First-principles data

Task: estimate the GGA-PBEsol result for tetragonal CrP (100) in I4<sub>1</sub>md (10.5 Å thick) (remark: doubtful).
Answer: workfunction 4.82 eV